TASK predicts that an O atom in an interstitial position near the boundary between orthorhombic Hf0.5Zr0.5O2(100) and amorphous SiO2 (4.4 Å from interface 1 in a-SiO2, bonded to 2 Si for q = 0 and to 2 Si for q = -2) (remark: one site in one model; the defect moves or rebonds away from this site; the same calculation in HSE06 missed its lab check) has a (0/-1) charge transition level above the VBM of orthorhombic Hf0.5Zr0.5O2 of 2.02 eV.

DFT-HSE06 predicts that an H atom in an interstitial position near the boundary between orthorhombic Hf0.5Zr0.5O2(100) and amorphous Al2O3 (amorphous Al2O3 layer, 0.1 Å away from interface 1, bonded to 1 oxygen when the charge is +1 and to 2 aluminum when it is -1) (remark: one site in one model; a metastable level; the H stays a proton, with its electrons on the stack's own atoms; its depth differs with its charge; this method missed its lab check) has a (0/-1) charge transition level above the VBM of orthorhombic Hf0.5Zr0.5O2 of 2.99 eV, a thermodynamic (0/-1) charge-state transition level below the CB minimum of orthorhombic-phase Hf0.5Zr0.5O2 of 2.58 eV, a (0/-1) charge transition level above the VBM of amorphous Al2O3 of 2.65 eV and a conduction band minimum of amorphous Al2O3 minus the (0/-1) charge transition level of 2.79 eV.